Computed values

| Compound | Case | Functional | Remark | Mean bond length of O bound to 2 cations (at the face with the lower vacuum level) [Å] | Mean Bader charge of O bound to 2 cations (at the face with the lower vacuum level) [e] | Mean bond length of O bound to 3 cations (at the face with the lower vacuum level) [Å] | Mean Bader charge of O bound to 3 cations (at the face with the lower vacuum level) [e] | Mean bond length of O bound to 4 cations (at the face with the lower vacuum level) [Å] | Mean Bader charge of O bound to 4 cations (at the face with the lower vacuum level) [e] |
|---|---|---|---|---|---|---|---|---|---|
| free-standing (211) slab of antipolar orthorhombic (Pbca) Hf0.5Zr0.5O2 with 2 cation layers | orientation given in the axes of a 10.0 × 5.2 × 5.1 Å cell, Hf planes alternating with Zr planes, both faces clean | r2SCAN+rVV10 | not checked against measurements; it may have no barrier to the lower form; only metastable | 2.00 | -1.26 | 2.16 | -1.34 | 2.19 | -1.33 |